Simulation summary

Crystal	Space group	System	Method	Result
alacranite (As₈S₉)	-	Co interstitial (Coᵢ)	the study of a defect (r²SCAN+rVV10, against HSE06's band edges)	defect formation energy at mid-gap under the most favorable growth conditions 1.90 eV; interstitial E_f at EF = Eg/2 (elemental chemical potential) 0.68 eV
trigonal MgAl₂Ge₂	P3̄m1, trigonal	-	r²SCAN	V/N 19.7 Å³/atom
monoclinic Ca₂TiWO₆(010)	P2₁/c, monoclinic	-	r²SCAN+U+rVV10	γ_surf 1.51 J m⁻²
wolframite-type ScTaO₄(010)	-	-	HSE06, as a correction to r²SCAN+rVV10	ionisation energy calculated with HSE06 8.27 eV; EA (HSE06, most stable surface) 2.37 eV